At the HSE06 level, the (10-10) surface of SrPd2In in P63/mmc (7.9 Å film) (remark: doubtful) shows a density of states within about 0.2 eV of the Fermi level of 0.431 states/eV per atom.

At the PBEsol level, a (001)-oriented YFeAl₄ surface in #51 (20.0 Å slab) shows a density of states within about 0.2 eV of the Fermi level of 0.541 states/eV per atom.

According to r2SCAN, the (100) surface of NbRh in Pmma (20.4 Å film) has a density of states within about 0.2 eV of the Fermi level of 0.732 states/eV per atom.

According to PBEsol, Nb₂VAu₂ in #139 has a density of states within about 0.2 eV of the Fermi level of 0.753 states/eV per atom.

According to HSE06, a (11-20) film of YNi₂Ga (slab thickness of about 12 Å, indexed in the ordered cell, Ga atoms nearest the surface replaced with Sn) has a density of states within about 0.2 eV of the Fermi level of 0.485 states/eV per atom.

At the PBEsol level, Sc₂Hf₃N₄ in #164 shows a density of states within about 0.2 eV of the Fermi level of 0.348 states/eV per atom.

At the LDA level, a (11-20) film of Ag₃Al (approx. thickness 9 Å, Au instead of the outermost Ag) shows a density of states within about 0.2 eV of the Fermi level of 0.303 states/eV per atom.

According to LDA, NiSe in R-3m has a density of states within about 0.2 eV of the Fermi level of 0.740 states/eV per atom and a mean Fermi velocity of 4.172 10⁵ m/s.

At the HSE06 level, a (101̄0)-oriented BaLa₂Se₃ surface in #164 (3.8 Å slab) shows a density of states within about 0.2 eV of the Fermi level of 0.750 states/eV per atom.

At the PBEsol level, a (110)-oriented ordered ScAs₀.₅Sb₀.₅ surface in #123 (14.0 Å slab) shows a density of states within about 0.2 eV of the Fermi level of 0.144 states/eV per atom.

According to PBEsol+U+SOC, a (101)-oriented NdFe₂Si₂ surface in #139 (7.3 Å slab) has a density of states within about 0.2 eV of the Fermi level of 0.894 states/eV per atom, a largest spin moment on one atom of 2.798 μB and a largest orbital moment on one atom, in size of 1.653 μB.

At the HISS level, L12 Ni₃In shows a density of states within about 0.2 eV of the Fermi level of 0.276 states/eV per atom and a spin polarisation near the Fermi level of -4.30 %.

At the PBEsol level, Ti₂CSb in #194 shows a density of states within about 0.2 eV of the Fermi level of 0.666 states/eV per atom, a shear modulus (Hill average) of 62.94 GPa, a Young's modulus (Hill average) of 165.8 GPa, an elastic constant C11 of 217.9 GPa, an elastic constant C12 of 152.0 GPa and an elastic constant C13 of 92.77 GPa.

At the optB88-vdW level, a (110)-oriented Hf₃TaRh₂ surface in #123 (6.9 Å slab) shows a density of states within about 0.2 eV of the Fermi level of 0.952 states/eV per atom.

At the HSE06 level, a (100)-oriented Ca₃Ag₂Zn surface in #65 (7.7 Å slab) shows a density of states within about 0.2 eV of the Fermi level of 0.757 states/eV per atom.

At the HISS level, MgNi₄Ga₃ in #166 shows a density of states within about 0.2 eV of the Fermi level of 0.255 states/eV per atom.